Ni2Te3O8 (C2/c, #15) by r2SCAN+U → isochoric specific heat at 298 K 0.401 J/(g K)
Li6UO6 (R-3m, #166) by r2SCAN (remark: without LO-TO splitting) → highest zone-center phonon frequency 719 cm-1
Sc3MgN (Pm-3m, #221) by r2SCAN → highest phonon frequency 460 cm-1, mean phonon frequency 248 cm-1, Debye temperature of the mean phonon frequency 476 K, widest phonon gap 26 cm-1, zero point energy 46.2 meV/atom, isochoric specific heat at 298 K 0.632 J/(g K)
Cu2CdSiSe2S2 (Fmm2, #42) by r2SCAN → formation energy -0.55 eV/atom